First-principles data

| Crystal | Space group | Case | Theory | Remark | ΔE$_f$ [eV] |
|---|---|---|---|---|---|
| tetragonal cesium bifluoride | - | neutral Cs vacancy (VCs), vs. pure elements, 32 atoms/cell | MACE-MPA-0 (machine-learned potential) | - | 4.34 |
| In3P2As | P3m1 | neutral In vacancy (next to 4 P), 24-atom cell, from the pure elements | revPBE+D3 | doubtful: it includes the strain energy of another functional's geometry | 3.86 |
| AuCu3-type YSn3 | Pm-3m | neutral Sn interstitial, 32-atom cell, Y-rich | r2SCAN meta-GGA | - | 3.78 |
| AlCNbW | P$\bar{6}$m2, #187 | neutral Al vacancy (VAl) (next to 6 Al and 6 Nb), vs. pure elements, 32 atoms/cell | DFT (PBE) | doubtful | 2.87 |
| Ba$_2$O$_6$TiZr | P4mm, #99 | neutral Ti vacancy (VTi), vs. pure elements, 40 atoms/cell | DFT-LDA | - | 16.58 |
| WMoSi4 | P2 | neutral Mo vacancy (site 2 of 2), 36-atom cell, from the pure elements | DFT (PBE) | - | 2.78 |
| NiP$_4$Si$_3$ | I$\bar{4}$2m, #121 | neutral P self-interstitial (P$_{i}$), vs. pure elements, 32 atoms/cell | r2SCAN meta-GGA | - | 3.28 |
| Al$_2$InO$_6$Sc | R3, #146 | neutral In vacancy (VIn), vs. pure elements, 40 atoms/cell | PET-OMat-S+D3(BJ) (machine-learned potential) | - | 7.29 |
| Ba$_3$Ca | P6$_3$/mmc, #194 | neutral C interstitial defect (C$_{i}$), supercell size: 24 atoms, chemical potential limit: Ca-rich | PET-OMat-S (machine-learned potential) | - | 1.22 |
| GeS | - | neutral S vacancy in a sheet, 32-atom cell, Ge-rich | DFT (PBE) | - | 1.57 |
| lithium sulfide (Li$_2$S) | Immm, #71 | neutral S self-interstitial (S$_{i}$), in-plane strain: +3.6% biaxial, plane: (110), cell size: 24 atoms, μ_Li at the Li-rich limit | DFT (PBE) | - | 5.55 |
| HfSSe | P3m1, #156 | neutral Hf vacancy (VHf), biaxially strained by +1.5% in the (0001) plane, supercell of 27 atoms, pure-element chemical potentials | rev-vdW-DF2 | doubtful: it includes the strain energy of another functional's geometry | 7.10 |